crystal  system  theory  remark  adsorption energy (negative if bound) [eV]
trimethyl(pyrrolidino)silane adsorbed on dried amorphous SiO2, with strained, exposed Si and 1.4 free OH per nm²  molecular adsorption, coverage 0.69 nm⁻²  RPBE-D3//r²SCAN+rVV10  the same calculation in r2SCAN+rVV10 missed its lab check; one small patch, and a learned potential made the glass; the surface is metastable, as it has a lower form  -1.73